DFT results

## InGaZnO4 (space group P2/m), O-site vacancy adjacent to an O-site vacancy, Ga and Zn ordered in rows, charge +2, on the O site with 1 Zn at 1.98 Å and 3 In at 2.15 to 2.17 Å
r2SCAN meta-GGA results
remark: the vacancy's electrons may be shared out unevenly
Zn Bader charge averaged over 2 atoms located 3.4 Å from the center of the defect: 1.27 e
O Bader charge averaged over 2 atoms located 3.7 Å from the center of the defect: -1.30 e
O Bader charge averaged over 2 atoms located 4.3 Å from the center of the defect: -1.30 e
O Bader charge averaged over 2 atoms located 5.4 Å from the center of the defect: -1.30 e

## reaction chd* → cyclo[CH2CHCHCHCHCH]* + H* on Si-terminated C54-TiSi2(111), chd: 1,3-cyclohexadiene
RPBE//rev-vdW-DF2 results
energy of the activated complex relative to the reactant in the gas phase: 1.05 eV

## aqueous conversion of [Co(C6H4NO2)(H2O)4]⁺ (octahedral, quartet, ligand bound by 1 carboxyl O and 1 ring N) to [Co(C6H4NO2)(H2O)3]⁺ (trigonal bipyramidal, quartet, ligand bound by 1 carboxyl O and 1 ring N), balanced by liquid water; ligand, in any protonation state: picolinate
r²SCAN-D4/SMD//B3LYP-D4 with no outer waters results
remark: not checked against measurements
standard-state Gibbs free energy change (25 °C): 19.1 kJ/mol

## aqueous cleavage of the Y-O bond of Y(OH)2(H2O)-OSi(OH)3 (a cluster model of a silicate of Y) by acid hydrolysis with H3O⁺, 3 further explicit waters, etchant at 1 mol/L, hydrolysis
ωB97M-V/SMD//B3LYP-D4 results
remark: this method missed its lab check; the metal has fewer neighbors than in many solids, so may react far more easily than its film; the metal may hold too few waters; ωB97M-V's barriers on metals are below measured ones; forms with a further bridge, which can be much lower, were left out
effective activation Gibbs energy at 25 °C (maximum rise above the lowest preceding minimum, reactants included): 38.9 kJ/mol
log10 of the per-bond transition state theory rate in s⁻¹ at 25 °C in 1 M etchant: 6.0

## bond-breaking step that turns adsorbed Al(CH3)F into adsorbed Al(CH3) plus fluorine adatom on Al/Ni-terminated NiAl(110)
optB88-vdW//rev-vdW-DF2 results
remark: this method puts whole depositions too far uphill
reaction energy with each species adsorbed separately: 0.77 eV

## AlSb, As-on-Al substitution, neutral, 1e20 defects/cm³
HSE06 (partly with r²SCAN force constants) + T-matrix and Boltzmann transport results
remark: the same calculation in r2SCAN missed its lab check; from a small supercell, whose images affect the defect strongly
mode-averaged phonon scattering rate at 0.5 THz due solely to defect-induced mass disorder: 0.010 ns⁻¹
mode-averaged phonon scattering rate at 1 THz due solely to defect-induced mass disorder: 0.23 ns⁻¹
mode-averaged phonon scattering rate at 1.5 THz due solely to defect-induced mass disorder: 3.2 ns⁻¹
mode-averaged phonon scattering rate at 2 THz due solely to defect-induced mass disorder: 13 ns⁻¹
mode-averaged phonon scattering rate at 3 THz due solely to defect-induced mass disorder: 7.8 ns⁻¹

## aqueous conversion of [CrOF4(H2O)] (distorted octahedral, singlet) to [CrOF4] (square pyramidal, singlet), balanced by liquid water
r²SCAN-D4/SMD//B3LYP-D4 with no outer waters results
remark: not checked against measurements
standard-state Gibbs free energy change (25 °C): 10.6 kJ/mol

## bare Cu(111), Si atom (bonded to 3 H, and to 2 Cu of the surface) of intact adsorbed Si2H6, coverage 1.14 per nm²
r²SCAN ΔSCF on r²SCAN+rVV10 geometries results
remark: not checked against measurements; partly dissociated, with a bond stretched by over 18%; at best metastable, as a reacted form is lower
work-function-corrected Si 2p3/2 BE shift (adsorbate-free surface Φ added) relative to Si bonded to 3 H and Si in gas-phase Si2H6: -1.93 eV
initial-state part of the Si 2p3/2 XPS chemical shift relative to silicon with 3 H and one Si as bonded neighbors in Si2H6 vapor (work function of the surface before adsorption added): 1.11 eV
core-hole relaxation part of the work-function-corrected ΔE_B(Si 2p3/2) w.r.t. Si attached to 3 H and Si in gas-phase Si2H6 (adsorbate-free surface's φ added): -3.04 eV

## polar o-phase (Pca21) HfO2 (110) film with 8 layers of metal ions and vacuum on both sides, polar axis c, with 3 × (O replaced by NH) on each face per 36 Å² cell
r²SCAN+rVV10 results
remark: not checked against measurements
avg. cation Bader charge, cation layer no. 1 from surface, avg. of both faces: 2.50 e
avg. cation Bader charge, cation layer no. 2 from surface, avg. of both faces: 2.59 e
avg. cation Bader charge, cation layer no. 3 from surface, avg. of both faces: 2.65 e
avg. cation Bader charge, cation layer no. 4 from surface, avg. of both faces: 2.66 e

## (2×1)-reconstructed Si(100) surface with each dimer capped by one OH and one H and all OH on the same side of the row, band of the Si-O stretch of OH bonded to Hf and Si (one mode per cell) at the reacting site after the step O-H* + HfCl4 → O-HfCl3* + HCl, 1.2 nm² cell
rev-vdW-DF2 results
remark: the product may have lower forms
average length of the bonds undergoing the stretching vibration: 1.738 Å

## ordered In0.125Al0.875N (space group Cm), Zr-on-Al substitution, an ordered alloy, on the 4b site with 4 N neighbours at a mean 1.90 Å, with the pure elements as reservoirs
r²SCAN with HSE06 band edges results
remark: not checked against measurements
formation energy ΔE_f with the Fermi level at the center of the bandgap: 0.18 eV
preferred defect charge q with the electron chemical potential at mid-gap: 1 e

## Al0.67Sc0.33N, layered hexagonal, buckling suppressed by constraint, La dopant on 16.7% of cation sites, clamped to the wurtzite phase's (0001) plane at 0% biaxial strain, one quasi-random Al24Sc16La8N48 cell
DFT (PBEsol) results
remark: not checked against measurements
film energy relative to the wurtzite-type film: 215.0 meV per formula unit